First-principles data

single missing O atom in a stack of monoclinic HfO2(010) between two TiN(001) electrodes with 7.5 further O atoms per nm², 4.4 Å from the electrode's outer plane at interface 2, in the monoclinic HfO2, at a site bonded to 3 Hf, 9.4×10¹³ per cm²
functional: r2SCAN meta-GGA
remark: one site in one model
Bader electrons gained by the electrode from the defect: 0.71
shortest Hf–Hf interatomic distance across the vacancy: 3.68 Å

single gas-phase pair of neutral Br and Ta atoms, lowest electronic state found, relative to the separate atoms
functional: scalar-relativistic MP2
remark: not checked against measurements
energy relative to the separated atoms at R = 0.6 Å: 1579.8 eV
energy relative to the separated atoms at R = 0.7 Å: 876.8 eV
energy relative to the separated atoms at R = 0.8 Å: 519.8 eV
energy relative to the separated atoms at R = 0.9 Å: 321.1 eV
energy relative to the separated atoms at R = 1 Å: 202.5 eV

hexagonal NiPdSi in P-62m, #189, r2SCAN structure
functional: PBEsol + Boltzmann transport with a constant mean free path
remark: not checked against measurements
three-axis average of the transverse orbital MR at a field-mean free path product of 100 T nm: 1.3 %
three-axis average of the transverse orbital MR at a field-mean free path product of 1000 T nm: 47 %
longitudinal orbital MR ratio [ρ(B) − ρ(0)]/ρ(0) at Bℓ = 100 T nm, three-axis mean: 0.43 %
longitudinal orbital MR ratio [ρ(B) − ρ(0)]/ρ(0) at Bℓ = 1000 T nm, three-axis mean: 11 %

amorphous phase of In-Ga-Zn-O with 3:1:1 cation stoichiometry, In atom (bonded to 6 O at 2.14 to 2.50 Å), defect-free, quenched sample 1
functional: HSE06 on r²SCAN geometries
remark: such values missed their lab check, which had only other elements; a learned potential made the glass; the sign means little, as η is near 1
¹¹⁵In nuclear quadrupole coupling constant (C_Q): 210 MHz

OH-terminated α-cristobalite SiO2(101) with 4.9 single Si-OH groups per nm², band of the rock of SiH3 bonded to O (2 modes per cell) at the reacting site before the step O-SiH3* + H2O → O-SiH2(OH)* + H2 (earlier: SiH3(NiPr2) binds at O-H and loses NiPr2 as HNiPr2), 1.6 nm² cell
functional: DFT (PBEsol)
remark: such values missed their lab check in r2SCAN+rVV10
harmonic vibrational frequency (intensity-weighted average): 706 cm⁻¹

indium(III) nitride, O substituting for N, charge +1, no free-carrier scattering, 1e20 defects/cm³, 300 K, relaxation-time approximation
functional: r²SCAN + T-matrix and Boltzmann transport
remark: this method missed its lab check on dopants that give free carriers; the defect's scattering is probably a little low
frequency at which the cumulative κ_L reaches 50% of its total: 2.2 THz
phonon MFP Λ at κ_cum/κ_L = 50%: 240 nm

bixbyite indium sesquioxide, Au substituting for In, S6-symmetric In site, charge +2, no free-carrier scattering, 1e20 defects/cm³
functional: r²SCAN + T-matrix and Boltzmann transport
remark: this method missed its lab check on dopants that give free carriers; the defect's scattering is probably a little low
decrease in the lattice contribution to the thermal conductivity at room temperature: 9.2 %
extra thermal resistivity at room temperature: 7.6 m K/kW

amorphous Al2O3 with 7.2 F per nm², surface Al atom (bonded to 3 O and F, and to Cl of the adsorbate; 3.0 Å below the adsorbate-free surface's top heavy atom) beside intact adsorbed TiCl4, coverage 0.90 per nm²
functional: HSE06 ΔSCF on r²SCAN+rVV10 geometries
remark: its lab check passed, but had no case like this; one small patch, and a learned potential made the glass; the surface is metastable, as it has a lower form; partly dissociated, with a bond stretched by over 18%; a bond of the surface opens
XPS chemical shift of Al 2p3/2 from the substrate component: -0.03 eV

amorphous InGaZnO4 of low density (5.53 g/cm³), O atom (bonded to 2 In and 2 Zn; 3.28 Å from the defect) at interstitial H (charge -1; as H on metal; nearest metals In at 1.9 Å, In at 2.3 Å, Ga at 3.2 Å, In at 3.2 Å and In at 3.3 Å)
functional: HSE06 on r²SCAN geometries
remark: such values missed their lab check; a learned potential made the glass; usually not the lowest form at this charge; the sign means little, as η is near 1
¹⁷O quadrupole coupling constant (C_Q): -1.80 MHz

surface reaction AlBr(ads) → Al(ads) + Br(ads) on W(110)
functional: rev-vdW-DF2
remark: an earlier saddle may be higher
breaking Al-Br bond distance at the TS: 3.17 Å
magnitude of the TS imaginary frequency with the slab atoms held fixed: 64 cm⁻¹
net QTAIM charge on the adsorbate in the transition state: 0.09 e
zero-point vibrational energy correction to the forward reaction barrier: -0.01 eV

amorphous InZnO_x (In/Zn = 1/3), O atom (bonded to 4 Zn; 3.46 Å from the defect) at an O vacancy (charge +2; the missing O was bonded to 1 In and 3 Zn; nearest metals Zn at 1.7 Å, In at 2.0 Å, Zn at 2.6 Å, Zn at 3.1 Å and Zn at 3.2 Å)
functional: r2SCAN meta-GGA
remark: such values missed their lab check; a learned potential made the glass
¹⁷O quadrupole coupling constant (C_Q): 1.53 MHz
asymmetry parameter of the nuclear quadrupole interaction: 0.88

Zr(NMe2)4 adsorbed on bare Si0.5Ge0.5(100), with buckled dimers (p(2×2)), coverage 0.82 per nm², intact
functional: r²SCAN+rVV10
remark: one random arrangement of the alloy
shortest bond from adsorbate Zr to surface Ge: 3.00 Å
shortest bond from adsorbate N to surface Si: 1.85 Å
largest Zr-N bond length change upon adsorption: 0.326 Å
largest C-N bond length change upon adsorption: 0.037 Å
largest C-H bond length change upon adsorption: -0.010 Å

cyclo[CH(CH2CH3)CH2CH2CH2CH2] adsorbed on Si-terminated NiSi2(111)
functional: optB88-vdW//rev-vdW-DF2
remark: the same calculation in rev-vdW-DF2 missed its lab check on binding energies
harmonic Gibbs free energy of adsorption at 10 Pa and 200 °C: 0.58 eV
harmonic Gibbs free energy of adsorption at 10 Pa and 300 °C: 0.83 eV
harmonic Gibbs free energy of adsorption at 10 Pa and 400 °C: 1.08 eV

monoclinic hafnium dioxide, Re substituting for Hf, net spin 1 μB at charge -2 and 0 μB at charge -3, in a metastable form at charge -2
functional: HSE06 hybrid DFT
remark: one charge is never the lowest (negative U); such barriers missed their lab check, and real ones can be far lower
classical barrier for electron capture at charge state -2 (configuration-coordinate diagram): 0.00 eV
nonradiative electron capture barrier in the Marcus approximation, charge state -2 before capture: 0.00 eV

one He atom on free-standing monolayer h-BN with a ten-atom hole (two fused rings) whose 8 rim atoms each carry one H, the relaxed defect's two sides differ, and one is called the upper
functional: HSE06-D3(BJ) on r²SCAN+rVV10 geometries
remark: r2SCAN+rVV10 missed its lab check on the few such cases measured; partly strain, at r2SCAN+rVV10's lattice constant
ΔE_TS for permeation (vs. free gas): 0.070 eV
barrier to pass through the sheet from its physisorption well on the upper side: 0.082 eV

CH3CO* → CH3* + CO* reaction on nickel-terminated δ-Ni2Si(100) (axes b < a < c)
functional: optB88-vdW//rev-vdW-DF2
remark: the same calculation in rev-vdW-DF2 missed its lab check
energy barrier for the surface reaction from the adsorbed initial state: 0.95 eV

an isolated pair of neutral Be and F atoms, lowest electronic state found, relative to the separate atoms
functional: scalar-relativistic PBE0
remark: not checked against measurements
energy relative to the separated atoms at R = 0.6 Å: 69.22 eV
energy relative to the separated atoms at R = 0.7 Å: 35.60 eV
energy relative to the separated atoms at R = 0.8 Å: 16.12 eV
energy relative to the separated atoms at R = 0.9 Å: 5.175 eV
energy relative to the separated atoms at R = 1 Å: -0.819 eV
energy relative to the separated atoms at R = 1.1 Å: -3.964 eV

clean iridium (111) surface, ordered monolayer of the carboxylic acid C19H38O2 (R-COOH → RCOO* + ½ H2, R = octadecyl), 4.49 molecules per nm², 2 per cell
functional: BEEF-vdW on rev-vdW-DF2 geometries
remark: not checked against measurements; a thicker slab probably binds a little more strongly
average reaction energy per adsorbate (uncoated surface and gas as reference, negative = favourable): -1.64 eV

non-defect Ge–Ge bond near the interface of Ge(001) covered by GeO2, 1.1 Å into the Ge from interface 1, total charge 0, reaction: Ge-Ge + H2 → Ge-H + H-Ge
functional: RPBE
remark: one path at one site in one model; the reactants have a lower arrangement; not checked against measurements
activation energy of the forward reaction: 2.06 eV
reaction energy, ΔE: 0.65 eV

gas-phase reaction Sc(iPr)3 → ScH(iPr)2 + propene
functional: CCSD(T)//PBE0-D3(BJ)
remark: not checked against measurements; the saddle lies below the separated products
ΔH‡ (298 K), one step: 68.1 kJ/mol

bare Pt(111), etch step CH3Cl(g) → CH3 (on 1 Pt) + Cl (on 3 Pt) (CH3Cl breaking its C-Cl bond), 1.07 nm² cell
functional: r²SCAN+rVV10
remark: its electronic state is in doubt
zero-point energy correction to the activation barrier, relative to the adsorbed state: -0.08 eV
ΔZPE of the transition state relative to the separated reactants: -0.06 eV
change in zero-point energy on adsorption, before reaction: 0.02 eV
ZPVE correction to ΔE_rxn (product relative to separated reactants): -0.02 eV

the gas-phase dissociative electron attachment e⁻ + TiCl(NMe2)2 → Ti(NMe2)2 + Cl⁻
functional: PBE0-D3(BJ)//ωB97X-D3(BJ)
remark: not checked against measurements
thermochemical reaction threshold ΔE(0 K): 1.54 eV

hexagonal silicon carbide in P63mc, #186, (0001) I2 intrinsic stacking fault
functional: HSE06 on r²SCAN geometries
fault energy per unit area: -31.6 mJ/m²

O vacancy with 2 La in place of Zr and Hf beside it near the interface of orthorhombic Hf0.5Zr0.5O2(100) on amorphous SiO2, 0.7 Å into the orthorhombic Hf0.5Zr0.5O2 from interface 1
functional: r2SCAN meta-GGA
remark: one site in one model; not checked against measurements
passivation reaction energy (negative if exothermic) exchanging atoms with double hcp La, hcp Zr and hcp Hf (Fermi level at mid-gap of orthorhombic Hf0.5Zr0.5O2): 0.04 eV